Calculated properties

LiCuSc2Se4 in I-42m, tetragonal, +1.8% shear, axes [100] and [001] by DFT-r2SCAN -> energy relative to the unstrained cell 0.383 meV/atom, shear stress 0.268 GPa